First-principles data

- Al₂CrTi₃ in Cmmm, orthorhombic: DFT-r2SCAN DOS at EF 0.28 per eV per atom
- Mg₆La₂Ge₃ in P6̄2m, hexagonal: DFT-r2SCAN DOS at EF 0.14 per eV per atom
- La4Pt3Au in Pmm2: DFT-r2SCAN DOS at EF 0.78 per eV per atom
- Ho4Sb3 in I-43d: r2SCAN+rVV10 DOS at EF 0.90 per eV per atom
- Ru₃Sc₃Ge₂B in P6̄2m, hexagonal: DFT-r2SCAN DOS at EF 0.29 per eV per atom
- Co₂Fe in P2/m, monoclinic: DFT-r2SCAN DOS at EF 0.71 per eV per atom
- Ba2PtGa3 in Pmm2: DFT-r2SCAN DOS at EF 0.45 per eV per atom
- ScPt3Al2 in P63/mmc: DFT-r2SCAN DOS at EF 0.24 per eV per atom
- GaPtPd₆ in P4/mmm, tetragonal: DFT-r2SCAN DOS at EF 1.01 per eV per atom
- CuSrP₂ in Fmm2, orthorhombic: DFT-r2SCAN DOS at EF 0.50 per eV per atom
- Al₂NiLa₃O₉ in P321, trigonal: r2SCAN+U DOS at EF 0.018 per eV per atom
- AlHf₆N in R3̄, rhombohedral: DFT-r2SCAN DOS at EF 0.76 per eV per atom
- Sn₃Rh₄Ca₂ in Cmce, orthorhombic: DFT-r2SCAN DOS at EF 0.39 per eV per atom
- Th4GeTe4 in C2/m: r2SCAN+rVV10 DOS at EF 0.43 per eV per atom
- TiInS₂ in R3̄m, rhombohedral: DFT-r2SCAN DOS at EF 0.53 per eV per atom
- Sn₂ZnAgCa in I4̄m2, tetragonal: DFT-r2SCAN DOS at EF 0.20 per eV per atom
- CuMg₂Ba in Cmcm, orthorhombic: DFT-r2SCAN DOS at EF 0.59 per eV per atom
- PtSnS3 in Pnma: r2SCAN+rVV10 DOS at EF 0.065 per eV per atom
- Al₂Au₂Cu in Pmmn, orthorhombic: DFT-r2SCAN DOS at EF 0.31 per eV per atom
- InRhNi₂Sc₄ in R3̄m, rhombohedral: DFT-r2SCAN DOS at EF 0.31 per eV per atom
- Mn₂Cs₃I₈ in R3̄m, rhombohedral: r2SCAN+U+rVV10 DOS at EF 0.54 per eV per atom
- Ga₃PtY₃Si₂ in P6̄2m, hexagonal: DFT-r2SCAN DOS at EF 0.41 per eV per atom
- Al₄₅V₇ in C2/m, monoclinic: DFT-r2SCAN DOS at EF 0.38 per eV per atom
- Sn₂Rh₂Ba in Fddd, orthorhombic: DFT-r2SCAN DOS at EF 0.67 per eV per atom